a single Mn adatom at a close-packed step of Ta(110) was studied in PBEsol (remark: functionals disagree on its spin), where its nearest-neighbour distance to Ta at the foot of the step equals 2.42 angstrom, its Bader charge at the step's foot equals -0.30 e and its absolute Hirshfeld spin moment at the foot of the step equals 2.76 μ_B. Within HSE06, substitutional I on the S site (IS) in stibnite diantimony trisulfide (Wyckoff position 4c, coordinated by 3 Sb at an average distance of 2.63 Å) (remark: this method missed its lab check) is found to have a (+/-) CTL above the VBM of 1.40 eV and a (+/-) CTL below the CBM of 0.44 eV. Within r2SCAN, an In atom (bonded to 5 O; 3.74 Å from the defect) at interstitial H (charge +1; as a hydroxyl; nearest metals In at 2.5 Å, Ga at 2.6 Å, Zn at 2.6 Å, In at 2.6 Å and In at 2.7 Å) in amorphous oxide with a metal composition of In:Ga:Zn = 3:1:1 (remark: such values missed their lab check, which had only other elements; a learned potential made the glass) is found to have a quadrupole coupling constant C_Q of ¹¹⁵In of 334 MHz and an electric field gradient asymmetry parameter of 0.41. Within LAK on r2SCAN geometries, an O atom (bonded to 2 In, 1 Ga and 1 Zn at 1.90 to 2.39 Å) in amorphous oxide with a metal composition of In:Ga:Zn = 2:1:2 (defect-free, melt-quenched sample 5) (remark: such values missed their lab check; a learned potential made the glass) is found to have a ¹⁷O NMR quadrupolar coupling parameter C_Q of -2.83 MHz. Ta migration by the vacancy mechanism in RhAl in Pm-3m (on Al's site, paired with a vacancy of Al) was studied in r2SCAN, where its Bader charge of Ta in the lowest-energy configuration equals 1.51 e, its magnetic moment of Ta in the lowest-energy state equals 0 μ_B, its defect-induced volume change upon relaxation, lowest-energy state equals 0.7 Å^3, its shortest Ta-Rh distance in the lowest-energy state equals 2.57 angstrom and its shortest Ta-Al distance in the lowest-energy state equals 3.00 angstrom. Within r2SCAN, a defect pair of a substitutional Bi impurity and a substitutional Te impurity (BiSi–TeSi) in diamond cubic elemental silicon in Fd-3m, cubic (spin state with total moment 0 μB for defect charge +3 and 1 μB for defect charge +2) (remark: one charge is never the lowest (negative U); the pair isn't bound at some charges; one charge would lose its carrier to a band) is found to have a mass-weighted lattice relaxation ΔQ between the +3 and +2 charge states of 3.68 amu^½ Å and a maximum ionic displacement between the +3 and +2 charge states of 0.25 angstrom. Ru45W30C25 in amorphous form (quenched from the liquid, stationary atoms) was studied in LDA + Kubo-Greenwood on PBEsol geometries (remark: the same calculation in r2SCAN missed its lab check on glasses; some light atoms bonded to each other; a learned potential made the glass), where its residual dc resistivity equals 139 micro-ohm cm. a regular Ga-O bond near the interface of Al2O3 on GaN(0001) (0.1 Å into the amorphous Al2O3 from interface 1, the Ga face, (0001), of GaN against Al2O3, total charge 0, reaction: among the atoms of Ga-O + HF, a step that breaks Ga-O, Al-F, O-H and Al-F and forms Ga-F, O-H, O-Al and O-Al) was studied in r2SCAN (remark: one path at one site in one model; not checked against measurements), where its energy of the reaction-path starting point relative to the neutral site and HF at infinite separation equals -1.07 eV and its final-state energy relative to the isolated neutral site and gas-phase HF equals 0.25 eV.